Compound	System	Method	Remark	Result
nitrogen substituting for oxygen together with added hydrogen near the amorphous HfO$_{2}$/amorphous In$_{3}$GaZn$_{2}$O$_{8}$ interface	z = 2.6 Å into amorphous In$_{3}$GaZn$_{2}$O$_{8}$, with z = 0 at interface 1	HSE06	one site in one model; a metastable level; the glass itself may hold the carrier; the passivant doesn't stay bonded at the defect; this method missed its lab check	transition level above valence band of amorphous In3GaZn2O8 (+1/0) 0.73 eV
vacant O site with 2 N occupying 2 adjacent O sites, near the amorphous Al$_{2}$O$_{3}$/amorphous In$_{3}$GaZn$_{2}$O$_{8}$ interface	z = 0.4 Å into amorphous In$_{3}$GaZn$_{2}$O$_{8}$, with z = 0 at interface 1	TASK	one site in one model; the glass itself may hold the carrier; involves a charge at which two N have bonded as N2 or its anion; includes a wider rearrangement of the stack; an unsure charge correction; the same calculation in HSE06 missed its lab check	transition level above valence band of amorphous In3GaZn2O8 (+6/+5) 0.37 eV; transition level above valence band of amorphous In3GaZn2O8 (+5/+1) 0.73 eV